Simulation summary

At the PBEsol (partly with r²SCAN force constants) + T-matrix and Boltzmann transport level, a Se_O center in bixbyite indium oxide (neutral, defect concentration 1 × 10²⁰ cm⁻³) (remark: the same calculation in r2SCAN missed its lab check) shows a lattice thermal conductivity at room temperature with defect scattering from the mass difference only of 12.4 W m-1 K-1 and a LTC at room temperature with the defect modelled solely by changes in interatomic force constants of 10.8 W m-1 K-1.
According to r²SCAN ΔSCF on HSE06 geometries, a Si atom (bonded to 4 O at 1.60 to 1.63 Å; 5.8 Å into the amorphous SiO2 from the interface) in a stack of SiO2/Si(111) interface (remark: atoms' shifts narrowly missed their lab check; one small model of the interface; the frozen core made Si's shifts 12% too large in test molecules; includes this model's interface dipole) has a ΔBE(Si 2p) vs. the mean in the Si interior of 4.00 eV.
According to rev-vdW-DF2//r²SCAN+rVV10, the reaction CoCp2 → Co(C5H5)* + C5H5* (CoCp2 = bis(cyclopentadienyl)cobalt) at a full inhibitor layer of aniline (bound by aniline → C6H6N* + ½ H2; 2.0 per nm²) on bare cobalt(0001) (1.47 nm² surface unit cell) (remark: not checked against measurements; a surface atom is drawn up, over an unknown barrier; from a constrained structure, not a true saddle; its electronic state is in doubt; the true top may be higher) has a transition-state energy relative to the adsorbed state of 3.17 eV.
According to r²SCAN+rVV10 + SOC, Se adatom defect on a suspended 1T-HfSe2 monolayer (remark: such values missed their lab check) has a charge-state transition level (2+/0) referenced to the VBM of -0.66 eV, a charge-state transition level (2+/0) under the CBM of 1.44 eV, a position of the +2/0 defect transition level relative to E_vac of -6.37 eV, a charge-state transition level (0/2-) referenced to the VBM of 1.01 eV, a charge-state transition level (0/2-) under the CBM of -0.23 eV and a position of the 0/-2 defect transition level relative to E_vac of -4.70 eV.
At the HSE06 on r²SCAN geometries level, an O atom (bonded to 3 In and 1 Zn; 4.00 Å from the defect) at interstitial H (charge +1; as a hydroxyl; nearest metals In at 2.6 Å, In at 2.7 Å, In at 2.7 Å, Zn at 2.8 Å and Ga at 3.2 Å) in a-In–Ga–Zn–O with cation ratio In:Ga:Zn = 2:1:1 (remark: such values missed their lab check; a learned potential made the glass) shows a NQCC C_Q for ¹⁷O of -3.66 MHz.
According to HSE06 (relaxed in HSE06), H interstitial in amorphous In-Ga-Zn-O (In:Ga:Zn = 4:1:1) (remark: a learned potential made the glass; not checked against measurements; leaves out levels buried in the valence band; some of its traps are shallow in r2SCAN, and may ionise in a larger cell) has a standard deviation over sites of the filled Kohn-Sham defect level (charge -1, as a hydroxyl beside two trapped electrons) of 0.35 eV.
At the RPBE + transition-state theory with r²SCAN vibrations level, the Ni adatom on Al/Ni-terminated CsCl-type NiAl(110) (ideal cut) (remark: the same calculation in r2SCAN missed its lab check on pure metals' adatoms) shows a log10 of the defect diffusivity along [001] in cm²/s at 300 °C of -5.9, a log10 of the surface diffusion coefficient for mass transport times layer thickness, δD_s in cm³/s, at 100 °C along [001] for the stoichiometric crystal of -32.8, a log10 of the surface diffusion coefficient for mass transport times layer thickness, δD_s in cm³/s, at 300 °C along [001] for the stoichiometric crystal of -24.9 and a log10 of the surface diffusion coefficient for mass transport times layer thickness, δD_s in cm³/s, at 400 °C along [001] for the stoichiometric crystal of -22.8.
At the r2SCAN level, one Rh interstitial in hydrogenated amorphous silicon carbide, a-SiC:H, at 42% H (for q = 0, averaged over cells with only the lowest-energy site of each counted) (remark: the glass is a bond-switching model; charge or spin leaves the guest in some cells) shows a net spin moment of 1 Bohr magnetons.
At the PBE0-D3(BJ)//ωB97X-D3(BJ) level, the gas-phase ion-pair formation e⁻ + PtMe3(OH) → PtMe2(OH)⁻ + CH3⁺ + e⁻ (remark: not checked against measurements) shows a thermodynamic threshold energy at 0 K of 9.93 eV.
According to HSE06, Sn on Ga's site with added H near the interface of amorphous HfO2 on amorphous InGa3Zn2O8 (1.4 Å into the amorphous InGa3Zn2O8 from interface 1) (remark: one site in one model; the passivant doesn't stay bonded at the defect) has a net magnetic moment (spin only) in charge state +1 of 1 Bohr magnetons and a peak single-atom spin from Hirshfeld population analysis, on Sn, in the +1 charge state of 0.39 Bohr magnetons.
According to r2SCAN, Ti-substituted HfO2 (monoclinic, P21/c) with a Ti cation fraction of 6.25% (zero stress, one Hf30Ti2O64 special quasirandom structure (SQS)) has a ⟨ε^S⟩, static relative permittivity of 18.9, a smallest principal component of the clamped static dielectric tensor of 15.2, an intermediate principal static κ at fixed strain of 19.6 and a highest principal component of the static clamped-strain permittivity of 21.9.
According to LAK on r²SCAN geometries, an O atom (bonded to 2 In and 2 Zn; 3.26 Å from the defect) at interstitial H (charge -1; as H on metal; nearest metals Ga at 1.6 Å, Zn at 1.9 Å, Zn at 2.3 Å, In at 3.0 Å and Zn at 3.2 Å) in amorphous In-Ga-Zn oxide (In:Ga:Zn = 1:1:2) (remark: such values missed their lab check; a learned potential made the glass; usually not the lowest form at this charge; includes a lasting rearrangement of the glass) has a NQCC C_Q for ¹⁷O of 2.21 MHz.
According to PBEsol, RbAu4In2 [I4/mcm] (r2SCAN structure) has a ⟨vF⟩ of 8.61 ×10⁵ m/s.
According to rev-vdW-DF2//PBE0-D3(BJ), the gas-phase reaction SiI2(CH3)2 → SiI2CH2 + CH4 (remark: not checked against measurements) has a heat of reaction, ΔH, at 298 K of 216.7 kJ mol⁻¹.
At the transition-state theory on optB88-vdW//r²SCAN+rVV10 level, the reaction O-H* + GaMe3 → O-GaMe2* + CH4 (GaMe3 = trimethylgallium) at a full inhibitor layer of aniline (bound by aniline + OH* → C6H6N* + H2O; 4.5 per nm²) on a-Al2O3 with a surface OH coverage of 7.2 per nm² (in-plane cell area 1.11 nm², pressure of the gas 10 Pa) (remark: not checked against measurements; one patch of a glass that a learned potential made; the slab has a lower form; with estimated vibrations) shows an Arrhenius activation energy of the reaction from the adsorbed state at 250 °C of 1.44 eV, a log10 of the first-order rate constant for reaction of the adsorbed species, in s⁻¹, at 250 °C of -5.3, a log10 kr (reverse reaction, kr in s⁻¹) at 250 °C of 2.0 and a log10 of the reaction probability at 250 °C of -17.6.
According to r²SCAN+rVV10, hexanethiol adsorbed on bare TiN(100) (1.16 nm² cell) (remark: crowded by its periodic images) has an adsorption-induced dipole moment per cell, positive if its positive end points away from the surface of 0.33 e Å, an adsorbate-induced work function shift of -0.52 eV, a zero-point energy correction to the adsorption energy of 0.01 eV and a harmonic adsorption entropy at 250 °C and 1 bar of -199 J/(mol K).